Simulation summary

1. cadmium indate (CdIn2O4) (I41/amd), Tl_Cd, 1-in-4 replacement: DFT-r2SCAN lattice constant a 6.540 Å, lattice constant c 9.243 Å, mean distance from the doped site to its 4 nearest neighbours 2.260 Å, change in volume per atom 1.527 %
2. MnPd8V2, thin film exposing the (100) face, ~13 Å thick, indexed on the ordered crystal's axes: DFT-PBEsol (remark: doubtful) lattice constant a 3.866 Å, lattice constant b 6.113 Å, mean distance to the nearest neighbour 2.563 Å, height between the outermost atoms 11.84 Å
3. Ge2Si7Sn3 (P3m1), P_Si (site 7 of 7), 1-in-21 replacement: DFT-r2SCAN lattice constant a 4.095 Å, lattice constant c 19.87 Å, mean distance from the doped site to its 4 nearest neighbours 2.508 Å, change in volume per atom 0.222 %
4. K2Na2ThO4 (C2/m), Ba substituting for K, 1 in 6: DFT-r2SCAN lattice constant a 12.71 Å, lattice constant b 3.708 Å, lattice constant c 8.917 Å, mean distance from the doped site to its 5 nearest neighbours 2.715 Å, change in volume per atom 1.765 %
5. CGaMo2 (R3m), Si_C, 1-in-7 replacement: DFT-r2SCAN lattice constant a 3.083 Å, lattice constant c 19.79 Å, mean distance from the doped site to its 6 nearest neighbours 2.327 Å, change in volume per atom 3.258 %
6. IRhSe (P21/m): HSE06+D3 (remark: doubtful: two programs disagree under rev-vdW-DF2) lattice constant a 6.299 Å
7. O6PbRu2Zr (R3): DFT-r2SCAN lattice constant a 5.489 Å, lattice constant c 14.05 Å
8. double perovskite GeLa2MgO6, Si_Ge, 1-in-4 replacement: DFT-r2SCAN lattice constant a 5.490 Å, lattice constant c 13.29 Å, mean distance from the doped site to its 6 nearest neighbours 1.809 Å, change in volume per atom -1.409 %
9. TiTa2VC3 (R3m), B substituting for C (next to 3 Ta and 3 V), 1 in 12: DFT-r2SCAN lattice constant a 3.087 Å, lattice constant c 29.57 Å, mean distance from the doped site to its 6 nearest neighbours 2.192 Å, change in volume per atom 0.636 %
10. Co5Fe (R32), Ni_Fe, 1-in-4 replacement: DFT-r2SCAN lattice constant a 4.283 Å, lattice constant c 12.22 Å, mean distance from the doped site to its 12 nearest neighbours 2.456 Å, change in volume per atom -0.560 %
11. Hg3Sr (P63/mmc), Ba_Sr, 16.7% Ba doping: DFT-r2SCAN lattice constant a 7.040 Å, lattice constant c 5.201 Å, mean distance from the doped site to its 12 nearest neighbours 3.530 Å, change in volume per atom 1.809 %
12. BaO (P42/mnm), Sr substituting for Ba, 1 in 16: DFT-r2SCAN lattice constant a 6.963 Å, lattice constant c 4.418 Å, mean distance from the doped site to its 4 nearest neighbours 2.438 Å, change in volume per atom -1.101 %